gaseous Ru(OH)2, name: dihydroxoruthenium | binary-encounter-Bethe (BEB) theory on Hartree-Fock orbitals with an ωB97M-V threshold (remark: not checked against measurements; Hartree-Fock's electronic state may differ from DFT's) | electron-impact ionization rate constant (Maxwellian EEDF, T_e = 2 eV) 1.6e-16 m³/s | electron-impact ionization rate constant (Maxwellian EEDF, T_e = 3 eV) 1.4e-15 m³/s | electron-impact ionization rate constant (Maxwellian EEDF, T_e = 5 eV) 9.6e-15 m³/s | electron-impact ionization rate constant (Maxwellian EEDF, T_e = 10 eV) 5.3e-14 m³/s
gaseous HfHF2, name: difluorohydridohafnium | binary-encounter-Bethe (BEB) theory on Hartree-Fock orbitals with an ωB97M-V threshold (remark: not checked against measurements; Hartree-Fock's electronic state may differ from DFT's) | electron-impact ionization rate constant (Maxwellian EEDF, T_e = 2 eV) 2.8e-16 m³/s | electron-impact ionization rate constant (Maxwellian EEDF, T_e = 3 eV) 1.7e-15 m³/s | electron-impact ionization rate constant (Maxwellian EEDF, T_e = 5 eV) 9e-15 m³/s | electron-impact ionization rate constant (Maxwellian EEDF, T_e = 10 eV) 4.3e-14 m³/s